Computed values

We ran harmonic transition-state theory on rev-vdW-DF2 on the reaction SiH2I2* → SiHI2* + H* on Si-terminated C54-TiSi2(111) precovered with 3.9 (Cp) per nm² (simulation cell of 1.82 nm² in the surface plane) (remark: this method missed its lab check on clean surfaces' barriers; the layer has a lower arrangement that the search missed; the layer rearranges into a higher form than its reference, and a lower one may exist; any barrier to entering the layer is left out; only an estimate, as no saddle converged) and found that its log10 of the reactive sticking coefficient at 300 °C, neglecting site blocking by the layer is -9.5.
When the transfer of one hydrogen atom from (CH3)3CNH2* to the surface, leaving (CH3)3CNH*, on Mo(110) initially covered with 2.3 EtCp groups/nm² (simulation cell of 1.75 nm² in the surface plane) is calculated with harmonic transition-state theory on rev-vdW-DF2 (remark: this method missed its lab check on clean surfaces' barriers; any barrier to entering the layer is left out; may be too fast, as any rise to the separated fragments isn't counted), the log10 of the reactive sticking coefficient at 300 °C, neglecting site blocking by the layer is -4.3.
We ran harmonic transition-state theory on r²SCAN+rVV10//rev-vdW-DF2 on the reaction Ir(EtCp)(chd)* → Ir(EtCp)* + chd* on Ir(111) precovered with 5.0 O per nm² (1.61 nm² cell, chd: 1,3-cyclohexadiene) (remark: the same calculation in rev-vdW-DF2 missed its lab check on clean surfaces' barriers; the path may rise further; any barrier to entering the layer is left out; only an estimate, as no saddle converged; may be too fast, as any rise to the separated fragments isn't counted) and found that its log10 of the reactive sticking coefficient at 300 °C, neglecting site blocking by the layer is 0.0.
We ran harmonic transition-state theory on rev-vdW-DF2 on the reaction HCOOH* → HCOO* + H* on Ru(10-15) precovered with 8.9 CO per nm² (1.35 nm² cell) (remark: this method missed its lab check on clean surfaces' barriers; the search may have missed a lower arrangement of the layer; any barrier to entering the layer is left out) and found that its log10 of the reactive sticking coefficient at 300 °C, neglecting site blocking by the layer is -0.5.
We ran harmonic transition-state theory on RPBE//rev-vdW-DF2 on Rh(acac)(CO)2_ad → Rh(CH3C(O)CHC(CH2)O)(CO)2_ad + H_ad on rhodium (111) bearing 5.1 preadsorbed C2H5 per nm² (1.57 nm² cell, acac: acetylacetonate) (remark: the barrier may be too high, as the path starts above the reactants' lowest state; may be too fast, as any rise to the separated fragments isn't counted) and found that its log10 of the reactive sticking coefficient at 300 °C, neglecting site blocking by the layer is -46.4.
We ran harmonic transition-state theory on RPBE//rev-vdW-DF2 on Si3H8(ads) → SiH3SiH2SiH2(ads) + H(ads) on NiSi2(111) (Si termination, Si precoverage 15.6 nm⁻²) (simulation cell of 1.15 nm² in the surface plane) and found that its base-10 logarithm of the reactive sticking coefficient at 300 °C is -14.9.
We ran harmonic transition-state theory on rev-vdW-DF2 on ScI3* decomposition to ScI2* + I* over Al/Sc-terminated Al3Sc(111) with 10.3 atoms/nm² of predeposited scandium (simulation cell of 1.16 nm² in the surface plane) (remark: this method missed its lab check on clean surfaces' barriers; the saddle has no imaginary mode on a rigid slab; may be too fast, as any rise to the separated fragments isn't counted) and found that its base-10 logarithm of the reactive sticking coefficient at 300 °C is 0.0.
We ran harmonic transition-state theory on rev-vdW-DF2 on the reaction Si3H8* → SiH3SiHSiH3* + H* on Si-terminated Mo3Si(110) precovered with 14.8 F per nm² (1.35 nm² cell) (remark: this method missed its lab check on clean surfaces' barriers; the surface itself rearranges; counts from the reactant's rearranged layer; may include a further rebuilding of the surface) and found that its log10 of the reactive sticking coefficient at 300 °C, neglecting site blocking by the layer is -11.9.
We ran harmonic transition-state theory on RPBE//rev-vdW-DF2 on the reaction SiH3N(CH3)2* → N(CH3)2* + SiH3* on Ni/Si-terminated NiSi(111) precovered with 2.6 PF3 per nm² (simulation cell of 1.16 nm² in the surface plane) (remark: the saddle has no imaginary mode on a rigid slab; the layer rearranges into a higher form than its reference, and a lower one may exist; may be too fast, as any rise to the separated fragments isn't counted) and found that its log10 of the reactive sticking coefficient at 300 °C, neglecting site blocking by the layer is -10.5.
We ran harmonic transition-state theory on rev-vdW-DF2 on the reaction Cu(P(CH3)3)(acac)* → Cu(P(CH3)3)* + acac* on Al-terminated θ-CuAl2(001) precovered with 16.4 H per nm² (1.83 nm² cell, acac: acetylacetonate) (remark: this method missed its lab check on clean surfaces' barriers; the surface itself rearranges; the layer rearranges into a higher form than its reference, and a lower one may exist; may include a further rebuilding of the surface; may be too fast, as any rise to the separated fragments isn't counted; further bonds break past the saddle) and found that its log10 of the reactive sticking coefficient at 300 °C, neglecting site blocking by the layer is 0.0.
We ran harmonic transition-state theory on RPBE//rev-vdW-DF2 on Al(CH3)3_ad → Al(CH3)2_ad + CH3_ad on F-precovered RuAl(100) (Al-term., 14.9 F_ad/nm²) (simulation cell of 1.07 nm² in the surface plane) (remark: the surface itself rearranges; any barrier to entering the layer is left out) and found that its log10 of the reactive sticking coefficient at 300 °C, neglecting site blocking by the layer is -14.9.
We ran harmonic transition-state theory on RPBE//rev-vdW-DF2 on the reaction TaCl5* → TaCl4* + Cl* on Al-terminated Al3Ta(110) precovered with 4.3 I per nm² (1.4 nm² cell) (remark: any barrier to entering the layer is left out) and found that its log10 of the reactive sticking coefficient at 300 °C, neglecting site blocking by the layer is -22.5.